- NaFeBr4 (sodium iron bromide) (space group P2_12_12_1): r2SCAN+rVV10 magnetization M 0.00 μB/atom
- Li4SiO4 (space group P-43n): PBE0 magnetization M 0.00 μB/atom
- Fe5O5F3 (space group P1): r2SCAN+U magnetization M 1.00 μB/atom
- BaPbF4 (barium lead fluoride) (space group P4/mmm): r2SCAN+rVV10 magnetization M 0.00 μB/atom
- Y2Cr3O12 (yttrium chromium oxide) (space group C222): r2SCAN+U magnetization M 0.00 μB/atom
- EuIr2Si2 (europium iridium silicide) (space group I4/mmm): DFT (r2SCAN) (remark: the magnetic order is undecided) magnetization M 0.00 μB/atom
- InF3 (indium fluoride) (space group R-3c): DFT (r2SCAN) magnetization M 0.00 μB/atom
- BeInAlTe4 (beryllium indium aluminum telluride) (space group I-4): hybrid DFT (HSE06) magnetization M 0.00 μB/atom
- Cs2CaP2O7 (space group Cm): DFT (r2SCAN) magnetization M 0.00 μB/atom
- Th(SO4)2 (space group I-4m2): DFT (r2SCAN) magnetization M 0.00 μB/atom
- CsNiO3 (space group P63/mmc): DFT (r2SCAN) magnetization M 0.20 μB/atom
- SrZnSbF (space group P4/nmm): DFT-PBE magnetization M 0.00 μB/atom
- MgTi2VPd2 intermetallic (space group P4/mmm): DFT (r2SCAN) magnetization M 0.00 μB/atom
- KBaPb6 intermetallic (space group Fm-3m): r2SCAN+rVV10 magnetization M 0.00 μB/atom
- Sr3Cr2Re2O12 (strontium chromium rhenium oxide) (space group R3m): DFT (r2SCAN) magnetization M 0.21 μB/atom
- RbI (space group P63/mmc): r2SCAN+rVV10 magnetization M 0.00 μB/atom
- Cd2SnBi2 intermetallic (space group P-3m1): DFT (r2SCAN) magnetization M 0.00 μB/atom
- CsBaCl3 (cesium barium chloride) (space group P4/mbm): r2SCAN+rVV10 magnetization M 0.00 μB/atom
- NaHP2O6 (space group P-1): DFT-PBE magnetization M 0.00 μB/atom
- CsNa2Mn3As3 (cesium sodium manganese arsenide) (space group P4/nmm): DFT (r2SCAN) magnetization M 0.00 μB/atom
- GdMg4 intermetallic (space group R-3m): DFT-PBE magnetization M 0.00 μB/atom
- Cr3MnB2 (chromium manganese boride) (space group Fmm2): DFT (r2SCAN) magnetization M 0.25 μB/atom
- CuMnF4 (copper manganese fluoride) (space group Cc): DFT (r2SCAN) magnetization M 0.67 μB/atom
- CsLa2Br5 (cesium lanthanum bromide) (space group I4/mcm): DFT (r2SCAN) magnetization M 0.00 μB/atom
- Bi(OH)2F (space group P21/m): hybrid DFT (HSE06) magnetization M 0.00 μB/atom
- LiOH (space group P3_112): optB86b-vdW magnetization M 0.00 μB/atom
- CaNb2N4 (calcium niobium nitride) (space group Pc): r2SCAN+rVV10 magnetization M 0.00 μB/atom
- Li3Co5O8 (lithium cobalt oxide) (space group R-3m): r2SCAN+U magnetization M 0.00 μB/atom
- Pb2OI2 (space group C2/m): r2SCAN+rVV10 magnetization M 0.00 μB/atom
- GdPd2Au2 intermetallic (space group C2/m): DFT (r2SCAN) magnetization M 1.45 μB/atom
- KPaUO6 (potassium protactinium uranium oxide) (space group P4/nmm): r2SCAN+U magnetization M 0.00 μB/atom
- Pd2F5 (palladium fluoride) (space group C222_1): DFT (r2SCAN) magnetization M 0.00 μB/atom